Ba<sub>3</sub>CaGeN<sub>4</sub> (No. 14) | r²SCAN | calculated band gap: 1.11 eV